First-principles data

the study of adsorption in BEEF-vdW (on RPBE's structures) run on Sc2AsP (P4/nmm), (001) surface, slab: large finished: standard deviation of the oxygen adsorption energy over the BEEF-vdW ensemble = 0.26 eV
r²SCAN+rVV10 run on PtS (P4_2/mmc, tetragonal) finished: shear modulus μ = 34 GPa, modulus of elasticity in tension = 94.8 GPa
DFT (r2SCAN) run on MoTaC (P4/nmm, tetragonal), Cu at infinite dilution finished: copper heat of solution = 0.77 eV, dissolution energy of copper at saturation = 0.77 eV, Cu impurity relaxation volume Ω_rel = -2.9 Å3, ΔH_sol(saturation) − ΔH_sol(elemental reference) = 0.00 eV
DFT (r2SCAN) run on W3Se5S (Cmc21) finished: mean atomic volume = 21.3 Å3/atom